amorphous InGaZnO4 of low density (5.53 g/cm³), Zn atom (bonded to 4 O and 1 H; to 4 O without the defect; 1.88 Å from the defect) at interstitial H (charge -1; as H on metal; nearest metals Zn at 1.7 Å, Zn at 1.9 Å, Zn at 2.1 Å, Ga at 2.7 Å and Zn at 2.7 Å) | DFT-r2SCAN (remark: not checked against measurements; a learned potential made the glass; usually not the lowest form at this charge; without the cell's charged background, about 0.2 eV higher per unit of positive charge; with the core hole its sign may differ) | initial-state chemical shift of the Zn 1s binding energy from its mean in the defect-free film: -0.10 eV | initial-state Zn 1s core-level shift (CLS) from the same atom's binding energy in the pristine structure: -0.11 eV